First-principles data

With r2SCAN meta-GGA, we obtain for NaSr2MgRe2O9 (P4/mmm) a density of 6.75 g/cm³, an energy above competing phases of 107 meV/atom, a cohesive energy of 5.47 eV/atom and a states at Fermi level of 0.21 per eV per atom.
Calculations on a (10-14)-oriented surface of Rb<sub>2</sub>WO<sub>3</sub>(TeO<sub>3</sub>) (R3m, #160) with r2SCAN meta-GGA yield a surface energy of 0.32 J/m2.
With HSE06 hybrid DFT, we obtain for Ca<sub>6</sub>HfO<sub>8</sub> (Fm-3m, #225) a calculated band gap of 5.85 eV.
With r2SCAN+U, we obtain for Ni4MnO5 (R-3m) (temperature: 300) (remark: without scattering by spins) a lattice thermal conductivity in its best direction at 300 K by the Boltzmann equation in r2SCAN+U of 22.47 W/(m K), a mean lattice thermal conductivity with one isotope of each element at 300 K by the Boltzmann equation in r2SCAN+U of 22.80 W/(m K), a lattice thermal conductivity along a at 300 K by the Boltzmann equation in r2SCAN+U of 22.19 W/(m K), a lattice thermal conductivity along b at 300 K by the Boltzmann equation in r2SCAN+U of 22.19 W/(m K) and a lattice thermal conductivity along c at 300 K by the Boltzmann equation in r2SCAN+U of 22.47 W/(m K).
With r2SCAN meta-GGA, we obtain for WMo<sub>3</sub>N<sub>6</sub>(11-24) (P6<sub>3</sub>/mcm, #193) a surface energy of 2.35 J/m2.
With HSE06+D3, we obtain for RbLiHgTe<sub>2</sub> (Pnma, #62) a calculated least direct gap of 1.54 eV, a calculated band gap with spin-orbit coupling of 1.26 eV, a density of 6.14 g/cm³ and an energy above competing phases of 34 meV/atom.
With r2SCAN meta-GGA, we obtain for Be<sub>10</sub>Si<sub>3</sub>O<sub>16</sub> (P-4, #81) a formation energy of -2.90 eV/atom.
With r2SCAN meta-GGA, we obtain for Sr<sub>2</sub>CeO<sub>4</sub>(001) (Pbca, #61) an ionization potential of 4.13 eV.
Calculations on PmPd<sub>7</sub>As<sub>2</sub> (Fm-3m, #225) with r2SCAN meta-GGA (remark: 4f levels left out) yield a calculated band gap of 0.00 eV.
With HSE06 hybrid DFT, we obtain for ZnAl<sub>2</sub>GeN<sub>4</sub> (I-4, #82) a calculated band gap of 4.12 eV.
With r2SCAN meta-GGA, we obtain for Sc2BiSe (R-3m) a formation energy of -1.29 eV/atom.
With r2SCAN meta-GGA, we obtain for Nb<sub>5</sub>TcNi<sub>2</sub>B<sub>6</sub>(100) (Amm2, #38) (non-spin-polarized) a surface energy of 3.11 J/m2.
With r2SCAN meta-GGA, we obtain for LaMg<sub>2</sub>VN<sub>4</sub> (P3<sub>1</sub>21, #152) (temperature: 300) a lattice thermal conductivity along c at 300 K by the Boltzmann equation in r2SCAN of 3.21 W/(m K).
With r2SCANh, we obtain for CuTa<sub>3</sub>O<sub>8</sub> (Pmma, #51) an electronic permittivity of 5.17, a lowest optical vibration at Γ of -41 cm⁻¹ and a highest vibration at Γ, with the longitudinal shift of 952 cm⁻¹.
Calculations on Cs<sub>5</sub>SiBiAs<sub>2</sub> (Pnma, #62) with r2SCAN meta-GGA yield a formation energy of -0.54 eV/atom.
With r2SCAN meta-GGA, we obtain for BeAlB<sub>4</sub> (P6/mmm, #191) a volume of 7.8 Å³/atom.